Computed values

| Formula | Space group | Case | Functional | Remark | Result |
|---|---|---|---|---|---|
| Cl diffusion along the Σ7 (111) twist grain boundary in fcc Cu | - | - | r²SCAN | this method missed its lab check | activation energy for diffusion along [3-2-1] (including any defect formation energy) 1.37 eV; activation energy for diffusion along [14-5] (including any defect formation energy) 1.37 eV; activation energy difference relative to bulk diffusion, along the easiest direction -0.07 eV; Qgb − Qv + E_seg (minimum over directions, E_seg < 0 for segregation) -0.67 eV |
| corundum (Al2O3) | - | Zr_Al-N_O, charge +1, spin 1/2, about C1 symmetry, nucleus: O with 4 Al at 1.86 to 1.98 Å, 2.66 Å from the atom with the most spin | DD-PBE0 on HSE06 geometries | - | isotropic ¹⁷O hyperfine constant A_iso -4.15 MHz; ¹⁷O dipolar hyperfine coupling T (A∥ = a_iso + 2T) -3.45 MHz; electric quadrupole interaction constant eQV_zz/h of O-17 2.51 MHz; N↑ − N↓ in the atom's Voronoi cell 0.017 electrons |
| clean W(110) dosed with 7.1 Cl atoms per nm² | - | one impact of a neutral 25 eV Ar atom, incident along the surface normal, on a trajectory passing 1.48 Å from the Cl atom 1.9 Å above the top and 0.57 Å from the W atom at the top, substrate at 0 K, depth measured down from the topmost host atom, negative above it | r²SCAN molecular dynamics | one trajectory, not a mean | projectile depth after 44 fs -1.55 Å; projectile depth after 70.7 fs -1.81 Å; projectile depth after 95.7 fs -3.03 Å; projectile depth after 119.5 fs -4.25 Å; projectile depth after 143.2 fs -5.47 Å |
| gaseous Zr(NMe2)2(OH)2 | - | name: bis(dimethylamido)dihydroxozirconium | G0W0@ωB97X-D3(BJ)//ωB97X-D3(BJ) | not checked against measurements | vertical ionization energy from occupied level 13 (counted from the HOMO, degenerate levels as one) 16.1 eV; vertical ionization energy from occupied level 14 (counted from the HOMO, degenerate levels as one) 19.6 eV; vertical ionization energy from occupied level 15 (counted from the HOMO, degenerate levels as one) 22.7 eV; vertical ionization energy from occupied level 16 (counted from the HOMO, degenerate levels as one) 26.8 eV; vertical ionization energy from occupied level 17 (counted from the HOMO, degenerate levels as one) 29.3 eV; vertical ionization energy from occupied level 18 (counted from the HOMO, degenerate levels as one) 36.5 eV |
| amorphous oxide of Ga and Zn in the atomic ratio 1:5 | - | Zn atom (bonded to 4 O; 2.46 Å from the defect) at interstitial H (charge +1; as a hydroxyl; nearest metals Zn at 2.5 Å, Zn at 2.5 Å, Ga at 2.7 Å, Zn at 2.9 Å and Zn at 3.3 Å) | HSE06 on r²SCAN geometries | such values missed their lab check; a learned potential made the glass | QCC C_Q for Zn-67 -14.7 MHz |
| quartz-type GeO2 | - | H_i-Y_Ge, spin-1/2 center with charge +1 and roughly C1 symmetry | r²SCAN on HSE06 geometries | a lower, rearranged state exists | total germanium spin population -0.01 electrons; total hydrogen spin population 0.00 electrons; total oxygen spin population 1.01 electrons; total yttrium spin population 0.00 electrons |
| amorphous Al2O3 on amorphous InGaZn4O7 | - | O atom (bonded to 3 Zn at 1.96 to 2.04 Å and 1 In at 2.14 Å; 2.9 Å from the defect's centre; 2.8 Å into the amorphous InGaZn4O7 from the interface) at an O vacancy with added N (charge 0; spin moment 1 μB; 2.2 Å into the amorphous InGaZn4O7 from the interface) in a stack | HSE06 ΔSCF | atoms' shifts narrowly missed their lab check; one small model of the interface; the mean of any spin-split line | ΔBE (O 1s, same atom, with defect minus without) -0.03 eV |
| Al | Fm-3m | Cu randomly substituted for Al, N_defects/N_sites = 25.0/100 | GGA-PBEsol | - | RMS atomic displacement from lattice sites 0.12 Å; ε₁,max over all cells, relative to the perfect crystal at equal volume, ±2 points 0.6 % |
| amorphous In-Zn oxide (In:Zn = 1:2) | - | Zn atom (bonded to 4 O at 1.92 to 1.98 Å), defect-free, quenched sample 3 | r²SCAN | such values missed their lab check; a learned potential made the glass | QCC C_Q for Zn-67 17.6 MHz; asymmetry ηQ of the quadrupole coupling tensor 0.39 |
| Ca/Sn co-substituted wurtzite AlN with cation-site fractions of 12.5% Ca and 12.5% Sn | - | zero stress, single Al36Ca6Sn6N48 SQS, lowest-energy unconstrained switching path found, 48 f.u. reversed | r²SCAN+rVV10 | not checked against measurements | barrier height for polarization switching 70.0 meV per formula unit |
| S monomer on Ir(111) | - | - | r²SCAN+rVV10 | - | dTS(ad–Ir), shortest, lowest-barrier hop 2.24 Å; hTS of the easiest hop (zero at the clean surface's outermost atom) 1.79 Å; atoms-in-molecules (AIM) charge at the saddle point of the minimum-barrier hop -0.26 e; Hirshfeld spin moment (absolute value) of the diffusing adatom at the top of the lowest hopping barrier 0.00 μ_B |
| third intermediate in the aqueous cleavage of the Si-N bond of SiF3-NHSi(NH2)3 (a cluster model of silicon nitride) by water | - | 3 further explicit waters, in pure water, associative path; at this point: adduct | ωB97M-V/SMD//B3LYP-D4 | - | Wiberg bond index of the Si–N bond to the leaving group 0.44; intrinsic atomic orbital partial charge on the central silicon atom 2.01 e; IAO partial charge of the leaving nitrogen atom -0.95 e; WBI of the newly formed Si–O bond 0.74 |
| reactant complex of the gas-phase abstraction TaH3Cp2 + Cl → TaH2Cp2 + HCl | - | multiplicity = 2 | ωB97X-D3(BJ) | - | entropy minus the summed entropies of the isolated reactants, all at 1 bar and 298 K -103.8 J/(mol K); carbon–chlorine interatomic distance for the additional bond joining the reactants 2.54 Å; Mayer bond order of the additional C–Cl bond between the two reactants 0.25; net Hirshfeld charge on the first reactant moiety 0.15 e; fragment spin population of reactant 1 0.27 |
| rutile SnO2 | P4_2/mnm | C_O, M_tot = 0 μ_B at q = +4, M_tot = 1 μ_B at q = +3, metastable state at q = +3 | r²SCAN | it has rearranged away from the named sites; one charge is never the lowest (negative U); the same atoms are lower as another defect; this method missed its lab check | (+3/+4) level relative to the valence band maximum 1.38 eV; (+3/+4) level's depth below the conduction band minimum 0.40 eV |
| Ru-Ti compound RuTi | Pm-3m | vacancy-mediated migration of Pd, substitutional on the Ru site, paired with V_Ru | r²SCAN | - | palladium Bader net charge in the minimum-energy state -1.55 e; μ(Pd) in the lowest-energy state 0 μ_B; ground-state relaxation volume -1.7 Å^3; d_min(Pd-Ti) in the lowest-energy configuration 2.69 Å; d_min(Pd-Ru) in the lowest-energy configuration 3.05 Å |
| a shorted capacitor of tetragonal (P4mm) PbTiO3 (001) between Co-ended CoAl(001) electrodes | - | 16 cation planes thick, ending in TiO2 below and PbO above, CsCl-type CoAl strained to fit the film, abrupt single-domain model | PBEsol on r²SCAN+rVV10 geometries | not checked against measurements | excess energy of the P↑ state over the P↓ state 0.37 J m⁻² |
| bare Ge(100), with buckled dimers (p(2×2)) | - | O atom (bonded to H and C) of intact adsorbed EtCOOH, coverage 0.78 per nm² | r²SCAN ΔSCF on r²SCAN+rVV10 geometries | not checked against measurements; less sure, as electrons probably drifted into a level that the hole pulls down | core-level O 1s binding-energy shift (relative to O bonded to H and C in gaseous EtCOOH) -1.24 eV; final-state (screening) part of the O 1s shift (relative to O bonded to H and C in gaseous EtCOOH) -2.64 eV |
| amorphous oxide of In and Ga in the atomic ratio 2:1 | - | O atom (neighbours Ga at 1.80 Å (which has 4 O), In at 2.15 Å (6 O), In at 2.16 Å (6 O); 3.25 Å from the defect) at an O vacancy holding two H (charge 0; as two H on metals; the missing O was bonded to 2 In and 2 Ga; nearest metals Ga at 2.0 Å, Ga at 2.0 Å, In at 2.6 Å, In at 2.6 Å and Ga at 3.5 Å) | HSE06 on r²SCAN geometries | such values missed their lab check; a learned potential made the glass | C_Q (e²qQ/h) of ¹⁷O 5.56 MHz; asymmetry ηQ of the quadrupole coupling tensor 0.37 |
| In at the coincidence-site interface formed by Mo(110) and 3C-SiC(111) with Si termination | - | one impurity atom per 0.84 nm², near-coincidence match of 6:5 surface cells, in-plane rotation 19.5°, misfit accommodated by straining SiC 2.3% and 0.2% | RPBE | the same calculation in r2SCAN missed its lab check; an idealized interface, with no sites tried inside the SiC; includes a transfer of charge that parted faces wouldn't have | Rice-Wang ΔW_sep per solute, solute retained on the cleaved SiC surface (< 0 embrittling) -2.49 eV |
| adsorbate-free AlSb(110) | - | reaction GaCH3(g) → GaCH3* (adsorption of a growth species), periodic surface cell, 1.61 nm² | rev-vdW-DF2//r²SCAN+rVV10 | not checked against measurements | energy of the adsorbed system relative to the separated surface and adsorbate -1.57 eV |
| non-crystalline In2O3 | - | O atom (bonded to 4 In; 3.78 Å from the defect) at two interstitial H from a split H2 (charge 0; as one H on metal and a hydroxyl; the metals nearest to either H are In at 1.7 Å, In at 2.7 Å, In at 2.8 Å, In at 2.9 Å and In at 3.2 Å) | r²SCAN | not checked against measurements; a learned potential made the glass; includes a lasting rearrangement of the glass; with the core hole its sign may differ | initial-state contribution to the O 1s binding energy shift from the average over O atoms in the defect-free film 0.31 eV; change in the atom's initial-state O 1s binding energy on introducing the defect -0.12 eV |
| beta-Si3N4 | P63/m | Ta on Si's site, charge -1, atom: N with 2 Si at 1.68 to 1.70 Å and 1 Ta at 1.99 Å, 2.0 Å from the defect | r²SCAN | the ground state's spin is unsure | net Bader charge on N in the ground state -2.10 e; Δq_Bader(N) relative to the pristine bulk 0.21 e |
| ZnSe | F-43m | In on Zn's site at the Zn core of the 30° Shockley partial, Burgers vector 1/6⟨112⟩, line along ⟨110⟩, glide plane (111), core structure: glide set, unreconstructed, one defect per 16.0 Å of line | r²SCAN | not checked against measurements; includes the potential of a charged line, which depends on the cell | Fermi level above the bulk VBM at which the defect at the core changes between charge states +1 and -1 0.80 eV |
| tantalum nitride (TaN) | P-6m2 | interstitial Fe (Fe_i) diffusion | r²SCAN | - | iron Bader net charge in the minimum-energy state -0.39 e; μ(Fe) in the lowest-energy state 0 μ_B; ground-state relaxation volume 14.0 Å^3; d_min(Fe-N) in the lowest-energy configuration 1.86 Å; d_min(Fe-Ta) in the lowest-energy configuration 2.25 Å |
| P4̅m2 InAlP2 with Si at 6.8×10²⁰ cm⁻³ on 3.12% of P sites | - | periodically doped ordered alloy, neutral impurities, r2SCAN cell parameters from before doping, excluding SOC | r²SCAN | not checked against measurements; its carriers are neither clearly free nor bound; the valence band edge is ill-defined | shift of the lowest minority-spin VBM-derived level upon doping -0.254 eV; spectral weight of the lowest-energy component of the split valence band maximum in the minority-spin channel 22 %; doping-induced shift of the second-lowest level of the split valence band edge (minority spin) 0.101 eV; share of the valence-band-edge spectral weight in its second-lowest split component (minority spin) 46 %; minority-spin ΔE of the third-lowest split VBM level relative to the undoped VBM 0.437 eV; spectral weight of the 3rd-lowest sublevel of the split valence band maximum, minority-spin channel 27 % |
| CH3CH2CH2CH2* → CH3CH2CH2CH* + H* on Al/Cu-terminated η2-CuAl(001) (axes b < c < a) | - | - | harmonic transition-state theory on rev-vdW-DF2 | this method missed its lab check on barriers; the barrier may be too low, as DFT didn't follow the whole path | log10 of the forward rate constant in s⁻¹ at 200 °C -5.6; log10 of the forward rate constant in s⁻¹ at 300 °C -2.4; log10 of the forward rate constant in s⁻¹ at 400 °C -0.2; base-10 logarithm of the per-site reverse rate constant in s⁻¹ at 300 °C and unit coverages 1.6 |
| O vacancy near the interfaces of ZrO2 over SiO2 on Si(001) | - | located 3.7 Å into the amorphous ZrO2 film from interface 3, the second SiO2/ZrO2 interface, bonded to 3 Zr atoms | HISS | one site in one model; a metastable level in HSE06; a lower structure may be missing; the same calculation in HSE06 missed its lab check | energy of the +2/+1 charge transition level above the valence-band maximum of silicon 0.68 eV |
| one Sr atom on suspended single-layer 1T-ZrS2 with a closest-spaced pair of V_S, one per face | - | - | rev-vdW-DF2 on r²SCAN+rVV10 geometries | the same calculation in r2SCAN+rVV10 missed its lab check; includes a lasting relaxation of the sheet; the empty opening is metastable | adsorption energy at the most stable site, relative to the isolated atom (positive = bound) 3.54 eV; transition-state energy for penetration relative to the free atom -1.90 eV; ΔE at the most stable site, relative to an adatom on the defect-free sheet 0.24 eV; energy relative to an adatom on the pristine sheet at the transition state for passing through 1.88 eV |
| ordered Hf0.5Zr0.5O2 | Pc | V_Zr-W_Hf, polar orthorhombic phase, Hf and Zr in alternate (001) planes, charge -1, spin 1/2, about C1 symmetry, nucleus: Zr with 7 O at 2.04 to 2.31 Å, 3.22 Å from the atom with the most spin | DD-PBE0 on HSE06 geometries | this charge is never the stable one; the isotropic part is numerically unsure by about 3 MHz; the isotropic part lacks core polarization | a_iso(⁹¹Zr) 1.86 MHz |
| amorphous oxide of In and Ga in the atomic ratio 1:1 | - | Ga atom (neighbours O at 1.79, 1.83 and 1.84 Å; nearest metal Ga at 2.75 Å; 2.03 Å from the defect) at an O vacancy holding one H (charge 0; as H on metal; the missing O was bonded to 1 In and 2 Ga; nearest metals Ga at 2.0 Å, Ga at 2.3 Å, In at 2.4 Å, In at 2.7 Å and In at 3.5 Å) | r²SCAN | not checked against measurements; a learned potential made the glass; this method's Ga and In couplings were 30 to 70% too small in two measured radicals; the isotropic part lacks core polarization; this form is never the stable one in HSE06 | a_iso for ⁶⁹Ga 663 MHz; ⁶⁹Ga principal HFCC (smallest in magnitude) 608 MHz; principal value of A(⁶⁹Ga) with the second-largest magnitude 616 MHz; largest-magnitude ⁶⁹Ga A-tensor principal component 764 MHz |
| NiAl | Pm-3m | randomly placed S atoms on Al sites, 11.8 per 100 lattice sites, or 24% of the Al sites | GGA-PBEsol | the lattice partly rebuilt itself on relaxing; not fully relaxed | d_min(S–S) 2.71 Å; shortest S–Al distance 2.29 Å; shortest S–Ni distance 2.11 Å; d_min(Al–Al) 2.59 Å; shortest Al–Ni distance 2.29 Å; d_min(Ni–Ni) 2.44 Å |
| amorphous In-Ga-Zn-O (In:Ga:Zn = 1:3:2) | - | O atom (bonded to 2 Ga and 1 Zn; 3.56 Å from the defect) at an O vacancy holding one H (charge +1; as H on metal; the missing O was bonded to 1 Ga and 3 Zn; nearest metals Zn at 1.9 Å, Zn at 1.9 Å, Ga at 2.4 Å, Zn at 3.0 Å and Ga at 3.4 Å) | HSE06 on r²SCAN geometries | such values missed their lab check; a learned potential made the glass | C_Q (e²qQ/h) of ¹⁷O -4.42 MHz |